We ran RPBE on the (0 0 1) facet of orthorhombic La₄Au₃Ge (Pmm2) and found that its N adsorption energy (RPBE) is -0.78 eV.